First-principles data

B4 MgO, -0.8% uniaxial strain along [1-100] | PBE0@PBE | calculated band gap 5.83 eV [lab value: unstrained MgO (phase not stated): band gap = 7.8 eV (bulk value, approximate)]
CdHgSSe [R3m], -3% biaxial strain in the (0001) plane, other dimensions held | SCAN | energy relative to the unstrained cell 21.30 meV/atom | mean in-plane stress, positive in tension -4.371 GPa
GaAl₂Sb₂As [P3m1] | PBE | volume 27.8 Å³ per atom
ordered Sn₀.₂₅Si₀.₂₅Ge₀.₅ [P4̄m2], +0.75% biaxial strain in the (100) plane | SevenNet-l3i5 (machine-learned potential) | volume 25.4 Å³ per atom